First-principles data

Task: estimate the r²SCAN result for NaYMo2O8 (space group I-4).
Answer: theoretical density 4.74 g/cc, formation energy with respect to competing phases -29 meV per atom and E_coh 5.89 eV/atom

Task: estimate the r²SCAN result for hafnium titanium carbide (Hf2TiC3) (space group P-3m1).
Answer: mean atomic volume 12 A^3/atom

Task: estimate the r²SCAN result for the (110) surface of BaY2NiO5 (space group Immm) (another cut) (remark: may be polar).
Answer: surface formation energy 1.8 J m⁻²

Q: What does r²SCAN give for the (111) facet of lanthanum vanadium oxide (LaV3O9) (space group P2_1/m)?
A: The surface formation energy is 0.4 J m⁻².

Q: What does r2SCAN+rVV10 give for cobaltite (cobalt arsenic sulfide)?
A: The net spin moment is 0.0 μ_B/atom.

Q: What does r²SCAN give for FeB-type CuY?
A: The root-mean-square Fermi speed ⟨v_F²⟩^(1/2) is 3.42 10⁵ m/s, the plasma frequency ωp along a is 3.26 eV, the intraband plasma frequency for b-axis polarisation is 2.90 eV and the intraband plasma frequency for c-axis polarisation is 2.90 eV.

Task: estimate the r2SCAN+rVV10 result for lanthanum copper iodide (LaCuI) (space group C2/m).
Answer: calculated bandgap 0.0 eV

Q: What does r²SCAN give for Hf7Mo(P2O7)8 (space group P1) (remark: the magnetic order is undecided)?
A: The largest local moment is 1.09 μB, the μ_0M_s is 0.02 T and the min(E_non-FM) − EFM is 0.0 meV per magnetic atom.